Computed values

Compound, Symmetry, System, Functional, Remark, Result
Nb4C3, R-3m, "Si substituting for C (site 2 of 2), 1 in 12", GGA-PBE, -, density of states within about 0.4 eV of the Fermi level 0.374 states/eV per atom
WReS2Te2, Pm, -, vdW-DF, -, density of states within about 0.4 eV of the Fermi level 0.441 states/eV per atom; largest spin moment on one atom 0.006 μB
Nb3Co5Ni3, Cm, -, DFT-LDA, -, density of states within about 0.4 eV of the Fermi level 1.222 states/eV per atom; spin polarisation near the Fermi level -13.56 %; largest spin moment on one atom 0.348 μB
tetragonal WSi2, I4/mmm, "neutral Si vacancy, 27-atom cell", GGA-PBE, -, density of states within about 0.4 eV of the Fermi level 0.322 states/eV per atom
YRu3Si2, P6/mmm, -, GGA-PBE, -, density of states within about 0.4 eV of the Fermi level 0.811 states/eV per atom
WMo, Cmme, "neutral H interstitial, 36-atom cell", GGA-PBEsol, -, density of states within about 0.4 eV of the Fermi level 0.547 states/eV per atom
LiRuZn2, Fm-3m, -, DFT-LDA, -, density of states within about 0.4 eV of the Fermi level 0.506 states/eV per atom
C15 YIr2, Fd-3m, "Hf substituting for Y, 1 in 8", GGA-PBEsol, -, density of states within about 0.4 eV of the Fermi level 0.750 states/eV per atom
TiRuO4, P-421m, -, r²SCAN, -, density of states within about 0.4 eV of the Fermi level 0.482 states/eV per atom
V2FeCoPd6Ni6, I-42m, -, vdW-DF-cx, -, density of states within about 0.4 eV of the Fermi level 1.158 states/eV per atom; spin polarisation near the Fermi level -37.22 %; largest spin moment on one atom 3.053 μB
WRuIr2O8, Cmmm, "neutral Ir vacancy, 24-atom cell", GGA-PBE, -, density of states within about 0.4 eV of the Fermi level 0.388 states/eV per atom
SrRuO3, Cmcm, "point defect N_O (5-fold site), 16.7% N", GGA-PBEsol, -, density of states within about 0.4 eV of the Fermi level 0.581 states/eV per atom
delta-SnAu, P63/mmc, -, r²SCAN, -, density of states within about 0.4 eV of the Fermi level 0.347 states/eV per atom
Nb2InC MAX phase, -, -, GGA-PBE, -, density of states within about 0.4 eV of the Fermi level 0.452 states/eV per atom
Si4GeC3, P-43m, -, PBE+D3, doubtful, density of states within about 0.4 eV of the Fermi level 0.099 states/eV per atom
TaNbC2, P-6m2, "P substituting for C, 25% P", GGA-PBE, -, density of states within about 0.4 eV of the Fermi level 0.456 states/eV per atom
ordered PdSe0.25S1.75, R3, -, r²SCAN, -, density of states within about 0.4 eV of the Fermi level 0.548 states/eV per atom
V2CN, P4/mmm, "point defect P_C, 1 in 8", GGA-PBE, -, density of states within about 0.4 eV of the Fermi level 0.684 states/eV per atom
HfTa2C3, Immm, "point defect B_C (site 2 of 2), 16.7% B", LAK, -, density of states within about 0.4 eV of the Fermi level 0.243 states/eV per atom
Ba2MnFeO6, P4/mmm, "point defect F_O (next to 2 Mn), 16.7% F", GGA-PBEsol, -, density of states within about 0.4 eV of the Fermi level 0.267 states/eV per atom; spin polarisation near the Fermi level 5.76 %; net spin moment of the cell 7.48 μB
TaSSe, P3m1, -, PBE+D3(BJ), doubtful, density of states within about 0.4 eV of the Fermi level 0.638 states/eV per atom
2H-Au, -, "(10-10) face, 10.1 Å film", GGA-PBE, -, density of states within about 0.4 eV of the Fermi level 0.345 states/eV per atom
Sr2CaTa3O9, P4/mmm, "neutral point defect Ca_Sr, 30-atom cell", GGA-PBEsol, -, density of states within about 0.4 eV of the Fermi level 0.230 states/eV per atom
ordered Hf0.75Zr0.25N, I4/mmm, "point defect C_N (next to 5 Hf and 1 Zr), 25% C", RPBE, -, density of states within about 0.4 eV of the Fermi level 0.268 states/eV per atom